Computed values

1. two-layer pseudowollastonite (CaSiO3) (C2/c), (10-1) surface plane: r²SCAN adsorption energy of H2O -1.21 eV
2. ScGaO3(11-20) surface (P63cm): r²SCAN (remark: with the H2O split) adsorption energy of H2O -1.38 eV
3. Y2BiScO6(0001) surface (R-3): r²SCAN (remark: with the H2O split) adsorption energy of H2O -0.57 eV
4. ZnScGaTiO6(100) surface (P-1): r²SCAN adsorption energy of H2O -0.77 eV
5. ZnSc3InGa4TiO15 (C2), (100) surface: r²SCAN adsorption energy of H2O -0.71 eV
6. Ba2HfO4(001) surface (I4/mmm): r²SCAN (remark: with the H2O split) adsorption energy of H2O -1.40 eV
7. BiAlO3(100) surface (Pcca): r²SCAN adsorption energy of H2O -0.89 eV
8. KMnS2(010) surface (P-1): r²SCAN adsorption energy of H2O -0.77 eV
9. α-Al2O3 (R-3c), (0001) surface: r²SCAN (remark: with the H2O split) adsorption energy of H2O -1.69 eV